Simulation summary

H<sub>2</sub> adsorbed on the Al-terminated Al<sub>3</sub>Ta(110) surface pre-covered by 8.6 Cl nm⁻², 1.4 nm² cell by rev-vdW-DF2 (remark: the surface itself rearranges; the layer has a lower arrangement that the search missed; may include a further rebuilding of the surface) → intramolecular H–H bond length of the adsorbed species 0.75 Å